Simulation summary

compound; symmetry; theory; remark; result
Cu₂SeCl; I4̄2d; r²SCAN; -; enthalpy of formation -0.37 eV atom⁻¹
ordered Mg₀.₇₅Hg₀.₂₅Te; P4̄3m; G0W0 with spin-orbit coupling; -; calculated VBM–CBM gap 2.24 eV
Tb16GaP15; Im-3m; r²SCAN; 4f moments left out; "largest local moment 0.56 Bohr magnetons; saturation magnetization 0.00 T; magnitude of the spin polarisation of the Fermi-level density of states 0.00 %; magnetic energy difference ΔE = E_other − E_FM (lowest-energy other order) -30 meV per magnetic atom"
BaSr3Sb2O; I4mm; r2SCAN+rVV10; -; "ρ_calc 4.96 g/cc; decomposition energy ΔE_d (compound minus competing phases) -1 meV per atom; cohesive energy (E_coh) 4.22 eV atom⁻¹"